Simulation summary

Within GGA-PBEsol, the (001) facet of LaRhIn2 in Cmcm (11.9 Å thick) is found to have a vacuum work function of 3.95 eV.

The (001) facet of ZrPdSb in Pnma (7.9 Å thick) was studied in GGA-PBEsol, where its vacuum work function equals 3.76 eV.

The (110) facet of Zr4CN3 in P4/mmm (9.2 Å thick) was studied in GGA-PBEsol, where its vacuum work function equals 2.49 eV.

The (100) surface of Rh3GeBi2 in Cmc21 (5.8 Å film) was studied in HSE06 hybrid DFT, where its vacuum work function equals 4.28 eV.

The (11-20) facet of Ni2SnSb in P-6m2 (7.8 Å thick) was studied in HSE06 hybrid DFT, where its vacuum work function equals 4.75 eV.

A film, in (110) orientation, of MgTaPt2 (~12 Å thick, outermost Mg replaced by Cd) was studied in GGA-PBEsol, where its vacuum work function equals 4.75 eV.

The (110) facet of LaYAgAl in F-43m (10.4 Å thick) was studied in MS-PBEl, where its vacuum work function equals 3.04 eV.

A film, in (001) orientation, of Ni4Au2Si7 (~8 Å thick, outermost Ni replaced by Pt) was studied in TM, where its vacuum work function equals 5.06 eV.

The (110) facet of In2GaTe3 in I4/mmm (12.1 Å thick) was studied in DFT-LDA, where its vacuum work function equals 4.75 eV.

The (110) facet of VWPd4 in P4/mmm (3.9 Å thick) was studied in HSE06 hybrid DFT, where its vacuum work function equals 4.45 eV.

The (001) facet of MgLa2 in Cmcm (5.7 Å thick) was studied in r2SCAN+SOC (remark: doubtful: the cells may differ in a second way, such as a distortion that only some of them made, so their differences needn't come from the stated change), where its vacuum work function equals 3.22 eV.

The (110) facet of Hf3Ti2N5 in I4/mmm (8.8 Å thick) was studied in GGA-PBEsol, where its vacuum work function equals 2.34 eV.

Within GGA-PBEsol, the (101) facet of Ag9Cu in P4/mmm (8.5 Å thick) is found to have a vacuum work function of 4.33 eV.

The (10-11) surface of Y2Hf2Ir3 in R-3m (11.7 Å film) was studied in DFT-LDA, where its vacuum work function equals 2.90 eV.

The (100) surface of Ca2Zn3 in Immm (4.4 Å film) was studied in HSE06 hybrid DFT, where its vacuum work function equals 2.79 eV.

The (111) facet of beta-Co (4.0 Å thick) was studied in PBEsol+SOC, where its vacuum work function equals 5.15 eV. In the lab, Co (fcc, Fm-3m) shows a work function of 5 eV.